Calculated properties

According to r²SCAN, CsKAuSb in Ama2 has an energy of formation of -0.61 eV/atom.

According to GGA-PBEsol, orthorhombic Br3CaK in Cmcm (-1.5% equibiaxial strain in (001)) (remark: without LO-TO splitting) has a top optical phonon of 218 cm-1.

According to EV93, Sr4As2ClBr in P2/m (-1% biaxial strain in the (100) plane) has a calculated smallest direct gap of 1.713 eV.

According to GGA-PBEsol, monoclinic AgKO3SZn3 in Cm has an elastic Debye temperature of 269.0 K.

At the LAK level, tetragonal CuMg6Zn in I4/mmm shows a volume of 19.5 Å³/atom.

At the MACE-MPA-0 (machine-learned potential) level, monoclinic BiNa2SbSe4 in P2/m shows a shear modulus (Hill average) of 17.94 GPa, a Young's modulus (Hill average) of 45.60 GPa, a Poisson's ratio (Hill average) of 0.271, a longitudinal speed of sound in a polycrystal of 3.285 km/s, a transverse speed of sound in a polycrystal of 1.842 km/s and an elastic Debye temperature of 203.0 K.

According to GGA-PBEsol, In3BP4 in P-4m2 has a bulk modulus of 79 GPa.

At the PET-OMat-S (machine-learned potential) level, YAlN2 in P3m1 shows an elastic constant C44 of 39.01 GPa, a Poisson's ratio (Hill average) of 0.356, a longitudinal speed of sound in a polycrystal of 6.676 km/s, a transverse speed of sound in a polycrystal of 3.154 km/s and an elastic Debye temperature of 433.4 K.